DFT results

a-InGaZnO (In:Ga:Zn = 10:1:1), In atom (bonded to 5 O; 3.63 Å from the defect) at an O vacancy holding one H (charge -1; as H on metal; the missing O was bonded to 4 In; nearest metals In at 2.0 Å, In at 2.0 Å, In at 2.5 Å, In at 2.5 Å and Zn at 3.4 Å) by HSE06 on r2SCAN geometries (remark: such values missed their lab check, which had only other elements; a learned potential made the glass; it may ionize in a larger cell; metals trap two of the electrons, and in HSE06 such forms are almost never as stable as charge +1) => C_Q(¹¹⁵In) 111 MHz
wurtzite AlN (P63mc), Ge on Al's site next to Mg on Al's site, charge +1, spin 1/2, about Cs symmetry, nucleus: Al with 4 N at 1.87 to 1.91 Å, 1.91 Å from the atom with the most spin by HSE06 (remark: the isotropic part lacks core polarization) => isotropic component of the aluminum-27 hyperfine interaction -26.9 MHz, ²⁷Al anisotropic hyperfine constant b (A∥ = a + 2b) 1.16 MHz
amorphous Ga-Zn oxide (Ga:Zn = 2:1), Ga atom (with a share of the trapped electrons; neighbours O at 1.87, 1.89 and 1.90 Å; nearest metal Ga at 2.63 Å; 1.45 Å from the defect) at an O vacancy (charge 0; the missing O was bonded to 3 Ga; nearest metals Ga at 1.4 Å, Ga at 1.6 Å, Ga at 2.0 Å, Zn at 3.4 Å and Ga at 3.5 Å) by HSE06 ΔSCF on r2SCAN geometries (remark: not checked against measurements; a learned potential made the glass) => Ga 2p XPS binding energy shift vs. the mean over Ga atoms in the defect-free film -0.51 eV
bare a-HfO$_{2}$ modified by 2:1 Cl-for-O replacement (7.5/nm²), recoil ejection of HfCl4 from the surface, kick along the outward normal to the group HfCl4 as a whole with ligands that it shared with its neighbours, which has 2 Hf-Cl and 1 Cl-Hf bonds to the surface and whose Hf lies 1.39 Å below the highest atom, 1.19 nm² cell at 0 K, one trajectory after a recoil of 5.693 eV by r2SCAN molecular dynamics (remark: a learned potential made the glass) => HfCl$_{4}$ displacement along the outward normal at t = 29.04 fs 0.52 Å, HfCl$_{4}$ displacement along the outward normal at t = 59.04 fs 1.01 Å, HfCl$_{4}$ displacement along the outward normal at t = 95.04 fs 1.54 Å, HfCl$_{4}$ displacement along the outward normal at t = 131.04 fs 2.04 Å, HfCl$_{4}$ displacement along the outward normal at t = 167.04 fs 2.51 Å, HfCl$_{4}$ displacement along the outward normal at t = 206.04 fs 3.00 Å
wurtzite GaN with Zn on 12.5% of the cation sites and W on 4.17% of the cation sites, stress-free, one quasi-random Ga40Zn6W2N48 cell, uniform polarization reversal through the layered hexagonal structure by PBEsol (remark: the same calculation in r2SCAN+rVV10 missed its lab check; real films switch at far lower fields) => intrinsic E$_{c}$ from the steepest slope of the path (forward) 29.2 MV/cm, E$_{c}$,int from the path's maximum slope, backward direction 29.5 MV/cm
amorphous Ga-Zn mixed oxide with a molar Ga-to-Zn ratio of 1:2, Zn atom (bonded to 4 O and 1 H; to 4 O without the defect; 1.30 Å from the defect) at an O vacancy holding one H (charge -1; as H on metal; the missing O was bonded to 1 Ga and 2 Zn; nearest metals Zn at 1.3 Å, Zn at 2.0 Å, Ga at 2.7 Å, Ga at 3.2 Å and Ga at 3.4 Å) by r2SCAN (remark: such values missed their lab check; a learned potential made the glass; metals trap two of the electrons, and in HSE06 such forms are almost never as stable as charge +1) => zinc-67 quadrupolar coupling C_Q -8.1 MHz, η$_{Q}$ 0.14
ZnInGaO4 (R3m), Sc on Ga's site, ordered model, neutral, 1e20 defects/cm³ by r2SCAN + T-matrix and Boltzmann transport (remark: this method missed its lab check; the real, disordered material conducts heat much less well) => mean phonon-defect scattering rate τ⁻¹ at 1.5 THz from the force-constant perturbation V$_{K}$ alone 0.14 ns⁻¹, mean phonon-defect scattering rate τ⁻¹ at 2 THz from the force-constant perturbation V$_{K}$ alone 0.63 ns⁻¹
transition state of the gas-phase oxidative addition NbCp(CO)3 + SiH2Cl2 → Nb(SiH2Cl)CpCl(CO)3, singlet path by ωB97X-D3(BJ) => breaking silicon–chlorine bond distance 2.17 Å, Mayer bond order of the breaking Si–Cl bond 0.83, forming Nb–Si bond length 2.94 Å, MBO(Nb···Si) for the bond being formed 0.34, forming Nb–Cl bond length 2.60 Å, MBO(Nb···Cl) for the bond being formed 0.52